DFT results

Ba$_2$In$_3$MgPd$_4$ (#21); DFT-r2SCAN; density of states within about 0.4 eV of the Fermi level: 0.505 states/eV per atom
Sr2PtZn (Amm2), Hg substituting for Zn, 1 in 6; DFT-r2SCAN; density of states within about 0.4 eV of the Fermi level: 0.529 states/eV per atom
GaNTa$_3$ (#63); DFT-HSE06; density of states within about 0.4 eV of the Fermi level: 0.326 states/eV per atom
Al$_4$BaGa$_3$ (#123), neutral Ga-site vacancy (V$_\text{Ga}$) (8-fold site), 32-atom cell; DFT-PBEsol (remark: doubtful); density of states within about 0.4 eV of the Fermi level: 0.258 states/eV per atom
Co3GaC (Pm-3m), S substituting for C, 1 in 7; SOGGA; density of states within about 0.4 eV of the Fermi level: 0.892 states/eV per atom
S$_5$Se$_5$Ta$_2$W$_3$ (#8), neutral S-site vacancy (V$_\text{S}$) (site 2 of 5), 30-atom cell; optB88-vdW; density of states within about 0.4 eV of the Fermi level: 0.334 states/eV per atom
Y4Ga3Al (Pmm2), neutral Ga vacancy (site 3 of 3), 32-atom cell; DFT-HSE06; density of states within about 0.4 eV of the Fermi level: 0.649 states/eV per atom
CHf$_4$N$_5$Zr$_2$ (#12), neutral antisite C on the N sublattice (C$_\text{N}$) (site 3 of 3), 36-atom cell; DFT-PBEsol; density of states within about 0.4 eV of the Fermi level: 0.272 states/eV per atom
Ag$_4$BaMg$_2$ (#139), neutral antisite Mg on the Ag sublattice (Mg$_\text{Ag}$), 28-atom cell; DFT-HSE06; density of states within about 0.4 eV of the Fermi level: 0.354 states/eV per atom
RuCu3Al4 (P4/mmm), Ga substituting for Al, 1 in 16; r²SCAN+D3(BJ)-ATM; density of states within about 0.4 eV of the Fermi level: 0.326 states/eV per atom
SrPt4B (P6/mmm); DFT-PBEsol; density of states within about 0.4 eV of the Fermi level: 0.516 states/eV per atom
Al$_4$Cu$_2$Ni$_3$Pt (#156), Cd substituting for Al (Cd$_\text{Al}$) (next to 3 Al, 2 Ni and 3 Pt), 1 in 16; DFT-r2SCAN; density of states within about 0.4 eV of the Fermi level: 0.470 states/eV per atom